formula  case  theory  remark  result
diamond(100)-(2×1), with one H on each dimer atom, after replacing 11.9 H per nm² by F  1.01 nm² cell  r2SCAN+rVV10  from a provisional projection  mean ICOHP of the intact back bonds to C before the modification (surface C bonded to 1 F of the added atoms) -10.07 eV; mean ICOHP of the intact back bonds to C after the modification (surface C bonded to 1 F of the added atoms) -10.24 eV
4H-SiC(11-20) with 14.9 Cl per nm² adsorbed onto the initially bare surface  1.07 nm² cell  r2SCAN+rVV10  a rebuilt layer, which a real surface needn't reach; from a provisional projection  mean ICOHP of the intact back bonds to C before the modification (surface Si bonded to 1 Cl of the added atoms) -7.50 eV; mean ICOHP of the intact back bonds to C after the modification (surface Si bonded to 1 Cl of the added atoms) -7.48 eV